First-principles data

1. LaDyGe in No. 139: r2SCAN modulus of elasticity in shear 36 GPa, elastic modulus (E) 89 GPa
2. Sr7Pt7ScGaF48 in No. 1: r2SCAN modulus of elasticity in shear 10 GPa, elastic modulus (E) 27 GPa
3. PtW2N3 in No. 187: r2SCAN modulus of elasticity in shear 162 GPa, elastic modulus (E) 420 GPa
4. Mn4Fe10Si4Bi5 in Cmmm: r2SCAN modulus of elasticity in shear 34 GPa, elastic modulus (E) 88 GPa